Simulation summary

When tetragonal NpB$_{6}$ (space group P4/mmm) is calculated with GGA-PBEsol, the largest on-site spin moment is 3.607 μB.

We ran r²SCAN on the point defect Pb$_{\mathrm{Mg}}$ in rhombohedral Bi$_{4}$Rh$_{2}$Mg (space group R$\bar{3}$m) (sublattice concentration 1/4) and found that its mean density of states in a window of roughly ±0.4 eV centred on E$_{F}$ is 0.473 states/eV per atom.

We ran GGA-PBEsol on tetragonal NiFe$_{2}$Mn(110) surface (space group P4mm) (6.9 Å thick film) (remark: doubtful) and found that its surface energy γ is 3.0 J m-2.

When the point defect Cl$_{\mathrm{Te}}$ (site 2 of 4) in monoclinic Hg$_{3}$Cd$_{3}$S$_{2}$Te$_{4}$ (space group Pm) (sublattice concentration 1/8) is calculated with PBEsol+D3(BJ) (remark: doubtful: it includes the strain energy of another functional's geometry), the substitutional energy is -0.2 eV.

We ran r²SCAN on cubic AlPdPtMg (space group F$\bar{4}$3m) and found that its cell parameter a is 6.185 angstrom, its density ρ is 9.905 g/cm^3, its ⟨d$_{NN}$⟩ is 2.678 angstrom and its shortest interatomic contact is 2.678 angstrom.

We ran SevenNet-l3i5 (machine-learned potential) on Zr3Rh2PdAl2In (space group Amm2) (remark: doubtful: it relaxed to a cell whose proportions differ from the given one's by over 8%) and found that its bulk elastic modulus is 115 GPa.

When the (010) surface of NbW4Mo (space group Cmm2) (13.4 Å film) is calculated with r2SCAN+SOC (remark: doubtful: it includes the strain energy of another functional's geometry), the surface energy γ is 3.2 J m-2.

We ran HSE12s on orthorhombic NiCa$_{2}$(010) surface (space group Pnma) (7.9 Å thick film) and found that its mean density of states in a window of roughly ±0.2 eV centred on E$_{F}$ is 0.552 states/eV per atom.

We ran r2SCAN+SOC on Sb substituting for Si (6-fold site) in Zr2Ni12Si7 (space group P-3) (1 in 14) (remark: doubtful: it includes the strain energy of another functional's geometry) and found that its substitutional energy is 1.1 eV.

When a neutral Se vacancy in W2SSeTe2 (space group P3m1) (24-atom cell) is calculated with GW (G0W0@HSE06), the calculated width of the largest electronic gap close to E$_{F}$ is 0.871 eV and the calculated energy gap between occupied and unoccupied states is 0.871 eV.

We ran r²SCAN on monoclinic MnZnAc$_{2}$O$_{6}$ (space group C2/m) and found that its cell parameter a is 9.658 angstrom, its b lattice parameter is 5.570 angstrom and its unit-cell parameter c is 5.615 angstrom.

When a neutral Ga interstitial in Sr4RuGaO8 (space group Cmmm) (28-atom cell) is calculated with GGA-PBEsol (remark: not the ground state), the net μ$_{spin}$ per cell is 3 μB and the largest on-site spin moment is 0.864 μB.

When the point defect Si$_{\mathrm{S}}$ in cubic ZnS (sublattice concentration 1/16) is calculated with BEEF-vdW, the substitutional energy is 4.6 eV.

When a (110) thin film of ZnCoFe (~10 Å thick, outermost Co replaced by Ni) is calculated with r²SCAN, the WF is 4.8 eV.

When Zn substituting for Ga in La2InGa (space group P4/mmm) (1 in 8) is calculated with MACE-MPA-0 (machine-learned potential), the substitutional energy is 0.4 eV.

When tetragonal CuPt$_{2}$(001) surface (space group I4/mmm) (5.6 Å thick film) is calculated with SCAN+rVV10, the calculated energy band gap is 0.0 eV.